r²SCAN predicts that monoclinic HoBaLi3O4 [No. 11] (remark: 4f moments left out) has a net spin moment of 0.00 μB per atom.

r²SCAN gives cubic TcMoBa2O6 [No. 225] a net spin moment of 0.10 μB per atom.

r²SCAN+U predicts that RbCr2OsO6 [P6322] (remark: the magnetic order is undecided) has a net spin moment of 0.00 μB per atom.

r²SCAN predicts that tetragonal Ni2ScB2C [No. 139] has a net spin moment of 0.00 μB per atom.

r²SCAN+rVV10 predicts that La2WO5(O2) [I4/mcm] has a net spin moment of 0.00 μB per atom.

r²SCAN gives KTcO(AsO4) [C2/c] a net spin moment of 0.00 μB per atom.

r²SCAN+rVV10 gives tetragonal HgAg2GeTe4 [No. 121] a net spin moment of 0.00 μB per atom.

r²SCAN predicts that cubic Tc4Ni3LaO12 [No. 204] has a net spin moment of 0.00 μB per atom.

r²SCAN+rVV10 gives pyrochlore Tc2Bi2O7 a net spin moment of 0.00 μB per atom.

r²SCAN+rVV10 gives rhombohedral CrSiO7Te [No. 146] a net spin moment of 0.00 μB per atom.

r²SCAN predicts that cubic AlFe2S4 [No. 227] (remark: the magnetic order is undecided) has a net spin moment of 0.00 μB per atom.

r²SCAN predicts that monoclinic CuYLa2O5 [No. 12] has a net spin moment of 0.00 μB per atom.

r²SCAN gives cubic Ta2SrH7 [No. 227] a net spin moment of 0.00 μB per atom.

r²SCAN gives cubic BeB3N4 [No. 215] a net spin moment of 0.00 μB per atom.

r²SCAN predicts that trigonal Pb2Os5Na3 [No. 164] has a net spin moment of 0.00 μB per atom.

r²SCAN gives orthorhombic ZnCr2Sc [No. 51] a net spin moment of 0.00 μB per atom.

r²SCAN+U predicts that orthorhombic WTi2O6 [No. 31] has a net spin moment of 0.00 μB per atom.

r²SCAN+rVV10 gives CdIn2SnAs4 [I-4] a net spin moment of 0.00 μB per atom.

r²SCAN+rVV10 predicts that monoclinic PO2F [No. 4] has a net spin moment of 0.00 μB per atom.

GGA-PBEsol gives tetragonal Pt2CoMg [No. 123] a net spin moment of 0.00 μB per atom.

r²SCAN gives VRhGa2 [R-3m] a net spin moment of 0.00 μB per atom.

r²SCAN+U predicts that Li2MnC2O7F [P-1] has a net spin moment of 0.00 μB per atom.

r²SCAN+rVV10 gives orthorhombic FeLa2S4 [No. 62] a net spin moment of 0.00 μB per atom.

r²SCAN gives tetragonal Al4NiCo2 [No. 123] a net spin moment of 0.00 μB per atom.